First-principles data

Task: estimate the r²SCAN+rVV10 result for Sc2Te3 (Fddd).
Answer: computed E_g 0.24 eV

Q: What does r²SCAN+U give for rhombohedral WCr3O6 (R3, No. 146)?
A: The computed E_g is 1.68 eV.

Q: What does HSEsol give for tetragonal caesium silver bismuth bromide (Cs2AgBiBr6) (P4/mmm, No. 123)?
A: The computed E_g is 0.81 eV.
In experiments on Cs2AgBiBr6 (cubic), the band gap is 1.95 eV.

Task: estimate the r²SCAN result for Ra2AcBiO6 (C2/m).
Answer: computed E_g 2.52 eV

Task: estimate the HSE06 with spin-orbit coupling result for orthorhombic barium selenate (BaSeO4) (Cmcm, No. 63).
Answer: computed E_g 6.10 eV

Q: What does r²SCAN+U give for tetragonal PtMnO4 (I41md, No. 109)?
A: The computed E_g is 0.13 eV.

Q: What does HSE give for Pb2BiVO6 (P21/c)?
A: The computed E_g is 3.73 eV.

Task: estimate the GGA-PBE result for orthorhombic WTiZr (Imma, No. 74).
Answer: computed E_g 0.00 eV

Q: What does HSE give for cubic FeK2IO6 (Fm-3m, No. 225)?
A: The computed E_g is 2.42 eV.

Task: estimate the HSE result for monoclinic Au3CoCl6 (C2/m, No. 12).
Answer: computed E_g 1.98 eV

Q: What does r²SCAN give for orthorhombic BiRaO3 (Imma, No. 74)?
A: The computed E_g is 0.00 eV.

Task: estimate the GGA-PBE result for trigonal aluminum fluoride oxide (AlOF) (P-3, No. 147).
Answer: computed E_g 6.16 eV

Q: What does r²SCAN give for tetragonal SiTe4 (P-4, No. 81)?
A: The computed E_g is 0.68 eV.

Task: estimate the HSE result for LuBiO (P4/nmm).
Answer: computed E_g 0.00 eV

Q: What does r²SCAN+rVV10 give for CsHgAs (P4/nmm)?
A: The computed E_g is 0.00 eV.

Q: What does GGA-PBE give for cubic FeCaSrH6 (F-43m, No. 216)?
A: The computed E_g is 1.37 eV.